First-principles data

1. HfSSe, nanosheet: DFT-PBEsol ionisation energy 5.69 eV
2. CdO, nanosheet: SCAN ionisation energy 4.67 eV